Computed values

Calculations on Sb on Y's site in cubic Y2O3 (space group Ia-3) (charge -3, spin 1/2, on the Y site with 6 O at a mean 2.28 Å, about C2 symmetry, nucleus: Sb with 2 O at 2.15 to 2.16 Å, part of the defect and with the most spin) with DD-PBE0 on HSE06 geometries (remark: this charge is never the stable one; the sign means little, as η is near 1) yield a ¹²¹Sb quadrupolar coupling constant C<sub>Q</sub> of 849 MHz.